First-principles data

## Cu2Sb (#225)
r2SCAN meta-GGA results
E_f: 0.15 eV atom⁻¹
lab value: Cu2Sb (P4/nmm): formation enthalpy -2.74 kcal/mol (298 K)

## TaNb2C3 (#187)
AM05 results
remark: doubtful: it includes the strain energy of another functional's geometry
E_f: -0.20 eV atom⁻¹

## Zr3TiIn2C2 (#156)
r2SCAN+SOC results
E_f: -0.83 eV atom⁻¹

## In4Ga3As7 (#160)
DFT (PBEsol) results
E_f: -0.22 eV atom⁻¹